TaNb2Cu2Al7 (space group Cm, No. 8) / SevenNet-0 (machine-learned potential) / cell volume per atom 15.5 Å^3/atom
PtPd2Tl (space group P4/mmm, No. 123) / rMS-RPBEl / cell volume per atom 16.5 Å^3/atom
PtIrNi (space group P3m1, No. 156) / r2SCAN meta-GGA / cell volume per atom 13.7 Å^3/atom
V3Se4Te2 (space group P3m1, No. 156), collinear AFM, moments changing sign from one (11-20) plane to the next / r2SCAN+D3(BJ) (remark: doubtful: it includes the strain energy of another functional's geometry) / relative energy vs. FM start 69.35 meV per V atom
Bi-IV (space group Cmce), +4.5% uniaxial strain along [001] / HSE06 hybrid DFT / calculated Eg 0.00 eV; vs experiment: Bi (phase not stated): band gap 0.8 eV (monolayer, planar honeycomb bonded to SiC(0001), topologically nontrivial gap)
Si6C5Sn (space group P3m1, No. 156) / r2SCAN+rVV10 / cell volume per atom 12.7 Å^3/atom
HfSe3 (space group Cmcm), at 1 GPa / r2SCAN+D3(BJ) / lattice parameter a 5.351 Å / c lattice constant 3.701 Å / D_calc 7.429 g/cm^3 / avg. NN distance rNN 2.528 Å / mean Hf-site bond distance (CN = 8) 2.744 Å
V2GaSi (space group P6_3/mmc, No. 194) / HSE06 hybrid DFT / cell volume per atom 14.8 Å^3/atom